Computed values

hexagonal FeCo3Ni3 (space group P63/m, #176)
functional: r2SCAN
average DOS within approximately ±0.4 eV of the Fermi level: 0.666 states/eV per atom
near-E_F spin polarization: -58.01 %
largest atomic spin magnetic moment: 2.992 μ_B

tetragonal Ca2Ag8BiSb (space group P-4m2, #115)
functional: PBEsol
average DOS within approximately ±0.4 eV of the Fermi level: 0.332 states/eV per atom
Voigt–Reuss–Hill shear modulus: 27.37 GPa
Hill-averaged Young's modulus: 73.85 GPa
C11: 122.5 GPa
C12: 54.60 GPa
C13: 68.30 GPa

trigonal Ga5AlN3As3 (space group P3m1, #156), on the lattice of In5AlN3As3
functional: MVS
average DOS within approximately ±0.4 eV of the Fermi level: 0.121 states/eV per atom

rhombohedral Sc5Hf3C8 (space group R-3m, #166), on the lattice of Sc5Hf3N8
functional: r2SCAN
average DOS within approximately ±0.4 eV of the Fermi level: 0.471 states/eV per atom

UAs2 (space group Pnma)
functional: AM05
average DOS within approximately ±0.4 eV of the Fermi level: 1.951 states/eV per atom
near-E_F spin polarization: 74.29 %
largest atomic spin magnetic moment: 1.818 μ_B
lab value: UAs2 (tetragonal, P4/nmm): ordered moment = 1.6 μB (for U, neutron diffraction)

Ga2Al6N4Sb3As (space group Cm)
functional: MS-PBEl
average DOS within approximately ±0.4 eV of the Fermi level: 0.239 states/eV per atom

tetragonal Fe2Ru9Au (space group P4/mmm, #123)
functional: r2SCAN
remark: doubtful
average DOS within approximately ±0.4 eV of the Fermi level: 0.985 states/eV per atom
near-E_F spin polarization: -5.73 %
largest atomic spin magnetic moment: 2.724 μ_B

trigonal Pt3TiTeSe7 (space group P3m1, #156), at 1 GPa
functional: LDA
average DOS within approximately ±0.4 eV of the Fermi level: 0.398 states/eV per atom

rhombohedral IrCoNi2Si8 (space group R-3m, #166), at 6 GPa
functional: BEEF-vdW
average DOS within approximately ±0.4 eV of the Fermi level: 0.209 states/eV per atom

trigonal AlBNP (space group P3m1, #156)
functional: revTPSS
average DOS within approximately ±0.4 eV of the Fermi level: 0.127 states/eV per atom

trigonal W3Si5C8 (space group P3m1, #156)
functional: PBEsol
average DOS within approximately ±0.4 eV of the Fermi level: 0.324 states/eV per atom

Ba2CaCu2Tl2O8 (space group I4/mmm), at 8 GPa
functional: r2SCAN
average DOS within approximately ±0.4 eV of the Fermi level: 0.144 states/eV per atom